pair of neutral Lu and Pb atoms in vacuum, lowest electronic state found, interaction energy divided by the bare nuclear Coulomb repulsion by scalar-relativistic r2SCAN (remark: not checked against measurements; lacks spin-orbit coupling, which matters here) -> screening function of the repulsive pair potential at 1.2 Å 0.00199, screening function of the repulsive pair potential at 1.3 Å 0.00143, screening function of the repulsive pair potential at 1.4 Å 0.00103, screening function of the repulsive pair potential at 1.5 Å 0.000741, screening function of the repulsive pair potential at 1.6 Å 0.000528, screening function of the repulsive pair potential at 1.8 Å 0.000257
Ni2Si in Pnma, #62, B in an interstitial position (B_i), in 1 bar B2H6 + 1 bar H2, provided no compound precipitates by r2SCAN meta-GGA (remark: not checked against measurements) -> base-10 logarithm of the solid solubility of boron at 100 °C in atoms per matrix atom -23.1, base-10 logarithm of the solid solubility of boron at 400 °C in atoms per matrix atom -10.6, base-10 logarithm of the solid solubility of boron at 800 °C in atoms per matrix atom -4.6
amorphous In-Ga-Zn oxide (In:Ga:Zn = 1:3:6), O atom (bonded to 2 Ga and 1 Zn; 2.91 Å from the defect) at an O vacancy holding two H (charge +2; as one H on metal and a hydroxyl; the missing O was bonded to 1 Ga and 3 Zn; nearest metals Ga at 1.6 Å, Zn at 2.1 Å, Zn at 2.1 Å, Zn at 2.6 Å and In at 3.4 Å) by LAK on r2SCAN geometries (remark: such values missed their lab check; a learned potential made the glass) -> nuclear quadrupole coupling constant C_Q of ¹⁷O 4.45 MHz
BSG oxide with a 4:15 B-to-Si atomic ratio (simulation cell Si30B8O72), reaction B-O + HCl → B-Cl + H-O of one molecule with one B-O bond, site selected for a low-lying product state, B–O distance 1.37 Å, first shell of 3 O for the attacked B and 2 B for the leaving O, B–O–B = 130° by transition-state theory on r2SCAN+rVV10 (remark: not checked against measurements; the glass is a bond-switching model; no tunnelling or back reaction) -> log₁₀ A (pre-exponential factor A in s⁻¹, with zero-point correction, 25 °C) 12.3, log10 of the rate constant in s⁻¹ from the pre-reaction complex at 400 °C 4.3, log10(r/s⁻¹) for the per-bond rate r at 400 °C and an equilibrium gas pressure of 1 bar 1.4, log₁₀ A (pre-exponential factor A in s⁻¹, with zero-point correction, 400 °C) 11.7, log10 of the rate constant in s⁻¹ from the pre-reaction complex at 900 °C 7.3, log10(r/s⁻¹) for the per-bond rate r at 900 °C and an equilibrium gas pressure of 1 bar 3.4